[DFT (PBE)] CsRuO4 (I41/a): net magnetization = 0.2 μB per atom